DFT results

[HSE06] Cd2SeTe [Pmc21]: calculated band gap = 1.39 eV
[LDA] cubic RhCoZnGa [F-43m, cubic], Ga_Rh⁰ center, 32 atoms per supercell: DOS within ~0.4 eV of E_F = 0.481 states/eV per atom
[SG4] tetragonal CaMgAu2 [P4/mmm, tetragonal], Mg_Ca⁰ center, 32 atoms per supercell: DOS within ~0.4 eV of E_F = 0.382 states/eV per atom
[LDA] hexagonal LaNi6Ge4 [P-6m2, hexagonal], N_i⁰ center, vs. pure elements, 33 atoms/cell (remark: doubtful: it includes the strain energy of another functional's geometry): E_form = 0.51 eV
[PET-OMat-S (machine-learned potential)] Rb2PBr5 [I4mm]: lowest q = 0 optical phonon frequency ν_opt (minus sign if imaginary) = 23.79 cm-1
[HSE06] Pb2CdSnSe4 [R3m], (11-20) surface, 4.2 Å film: calculated band gap = 2.20 eV
[PBEsol] NaBa3Nb2O9 [P-3m1], N substituting for O (next to 2 Nb), 1 in 18: DOS within ~0.4 eV of E_F = 0.446 states/eV per atom
[r²SCAN+D4] tetragonal Sr2Al7Si [P-4m2, tetragonal], Sr_i⁰ center, 40 atoms per supercell: DOS within ~0.4 eV of E_F = 0.306 states/eV per atom
[rVV10] rhombohedral ZrSHBr [R3m, rhombohedral]: lowest q = 0 optical phonon frequency ν_opt (minus sign if imaginary) = 129.6 cm-1
[PBEsol] hexagonal Ti2GeN [P63/mmc, hexagonal]: heat of formation = -1.36 eV/atom
[SOGGA] monoclinic LiAgSb2O4 [Pm, monoclinic]: atomic volume = 14.8 Å³/atom
[PBEsol] tetragonal RuFe2Al3 [P4/mmm, tetragonal], Ru_Al⁰ center (8-fold site), vs. pure elements, 24 atoms/cell (remark: doubtful: it relaxed to a cell whose proportions differ from the given one's by over 8%): E_form = 1.17 eV
[r²SCAN] (0 0 1)-oriented orthorhombic InNiO3 surface [Pnma, orthorhombic], t_film = 7.6 Å: work function φ = 6.10 eV
[HSE12s] (0 0 1)-oriented tetragonal Zr2O surface [P42/mnm, tetragonal], t_film = 6.5 Å (remark: doubtful: it includes the strain energy of another functional's geometry): E_surf = 1.86 J m-2
[PBEsol] TiSe2 [Fd-3m], (001) surface, 12.6 Å film: work function φ = 5.46 eV
[HSE06] tetragonal La2Pt3AgSn4 [P-4m2, tetragonal], Va_Sn⁰ center (site 1 of 3), vs. pure elements, 30 atoms/cell (remark: doubtful: it includes the strain energy of another functional's geometry): E_form = 2.33 eV
[HSE06] (1 1 0)-oriented Heusler TaNi2Al surface, t_film = 8.4 Å: calculated band gap = 0.00 eV; vs expt.: bulk TaNi2Al (Heusler, Fm-3m): band gap 0 eV (a metal, no gap)
[HSE06+D3(BJ)] HfV2SnS8 [Pm], sheet, 2 layers: magnetization M = 0.17 Bohr magnetons per atom
[r²SCAN+D3(BJ)-ATM] ilmenite zinc metastannate, Nb_Zn center, substituted fraction x = 1/8: substitution energy = 0.14 eV
[mBEEF] Y6PbGeC2 [Fm-3m]: atomic volume = 23.0 Å³/atom
[LDA] (0 1 0)-oriented monoclinic Bi3AsSe3 surface [P21/m, monoclinic], t_film = 4.2 Å (remark: doubtful: it includes the strain energy of another functional's geometry): E_surf = 0.44 J m-2
[HSE06] rhombohedral Na2AgSbCl6 [R3, rhombohedral], Mn_Ag center, substituted fraction x = 1/4: substitution energy = -0.26 eV
[PBEsol] trigonal Pt2NiCuAl6 [P3m1, trigonal], Ge_Al center (next to 3 Cu and 3 Pt), substituted fraction x = 1/24: DOS within ~0.4 eV of E_F = 0.214 states/eV per atom
[r²SCAN+rVV10] monoclinic TaNiAl6 [C2, monoclinic] (remark: doubtful: it includes the strain energy of another functional's geometry): heat of formation = -0.26 eV/atom